Computed values

We ran PBE, unrelaxed on rutile-type O2Ru and found that its mean altermagnetic splitting in PBE is 0.000 eV, its largest altermagnetic splitting in PBE is 0.00 eV, its spin polarisation of a current along its best direction in PBE is 0.0 % and its largest site moment in PBE is 0.00 μB.